First-principles data

trigonal LaLuO3 (space group P3m1, no. 156), (11-20) surface plane, 5.6 Å film
functional: DFT-PBE
mean NN distance: 2.171 Å
film thickness measured between the outermost atomic centers: 4.602 Å
min. internuclear distance: 1.994 Å

monoclinic ordered YSc1.5Al0.5N3 (space group C2/m, no. 12)
functional: DFT-PBE
wavenumber of the lowest-lying optical phonon at the Brillouin zone centre (negative if imaginary): -101.4 cm^-1